With r²SCAN, we obtain for NiSc3C4 in #71 (structure optimized with r2SCAN, axes chosen so that c > b > a) a ballistic conductance per area (across the (111) plane) of 0.310 ×10¹⁵ S/m².
With r2SCAN + SOC, we obtain for RuHfGe in #189 (crystal structure from r2SCAN) a ballistic conductance per area (across the (0001) plane) of 0.754 ×10¹⁵ S/m², a ballistic conductance per area (across the (10-10) plane) of 0.180 ×10¹⁵ S/m², a ballistic conductance per area (across the (11-20) plane) of 0.177 ×10¹⁵ S/m² and a ballistic conductance per area (across the (10-11) plane) of 0.651 ×10¹⁵ S/m².
With LAK, we obtain for cubic Sn3Y (crystal structure from r2SCAN) a ballistic conductance per area (across the (001) plane) of 0.859 ×10¹⁵ S/m², a ballistic conductance per area (across the (110) plane) of 0.825 ×10¹⁵ S/m² and a ballistic conductance per area (across the (111) plane) of 0.818 ×10¹⁵ S/m².
With LAK, we obtain for RbAu5 in P6/mmm (r2SCAN structure) a ballistic conductance per area (across the (0001) plane) of 0.469 ×10¹⁵ S/m², a ballistic conductance per area (across the (10-10) plane) of 0.333 ×10¹⁵ S/m², a ballistic conductance per area (across the (11-20) plane) of 0.336 ×10¹⁵ S/m² and a ballistic conductance per area (across the (10-11) plane) of 0.441 ×10¹⁵ S/m².
With r2SCAN + SOC, we obtain for Lu2Ni2In in Cmmm (r2SCAN structure, axes c < a < b) a ballistic conductance per area (across the (111) plane) of 0.668 ×10¹⁵ S/m².
With HSE, we obtain for MAX-phase V2GeC (crystal structure from r2SCAN) a ballistic conductance per area (across the (0001) plane) of 0.548 ×10¹⁵ S/m², a ballistic conductance per area (across the (10-10) plane) of 0.473 ×10¹⁵ S/m², a ballistic conductance per area (across the (11-20) plane) of 0.468 ×10¹⁵ S/m² and a ballistic conductance per area (across the (10-11) plane) of 0.476 ×10¹⁵ S/m².
With HSE, we obtain for LuGe2 in Cmcm (r2SCAN structure, axes c < a < b) a ballistic conductance per area (across the (111) plane) of 0.634 ×10¹⁵ S/m².
With r2SCAN + SOC, we obtain for rock-salt SnAs in Fm-3m (remark: not checked against measurements) a ballistic conductance per area (across the (001) plane) of 0.689 ×10¹⁵ S/m², a ballistic conductance per area (across the (110) plane) of 0.792 ×10¹⁵ S/m², a ballistic conductance per area (across the (111) plane) of 0.838 ×10¹⁵ S/m² and a ballistic conductance per area (mean over all planes) of 0.779 ×10¹⁵ S/m².
Calculations on rock-salt silver fluoride in #225 (crystal structure from r2SCAN) with r²SCAN (remark: its Fermi surface is small, so slight doping could change this greatly; it has a gap, or nearly one, in some functional, so may be no metal; the lattice has imaginary phonons at 295 K in one or more functionals) yield a ballistic conductance per area (across the (001) plane) of 0.0137 ×10¹⁵ S/m², a ballistic conductance per area (across the (110) plane) of 0.0147 ×10¹⁵ S/m² and a ballistic conductance per area (across the (111) plane) of 0.0148 ×10¹⁵ S/m².
Calculations on Cu4Hf3Si4 in #71 (structure optimized with r2SCAN, axes chosen so that c > b > a) with GGA-PBEsol yield a ballistic conductance per area (across the (111) plane) of 0.411 ×10¹⁵ S/m².
With r2SCAN + SOC, we obtain for ScPdSi in Pnma (r2SCAN structure, axes b < a < c) a ballistic conductance per area (across the (111) plane) of 0.500 ×10¹⁵ S/m².
With r2SCAN + SOC, we obtain for Heusler GaVNi2 (crystal structure from r2SCAN) (remark: the lattice has imaginary phonons at 295 K in one or more functionals) a ballistic conductance per area (across the (001) plane) of 0.650 ×10¹⁵ S/m², a ballistic conductance per area (across the (110) plane) of 0.666 ×10¹⁵ S/m² and a ballistic conductance per area (across the (111) plane) of 0.690 ×10¹⁵ S/m².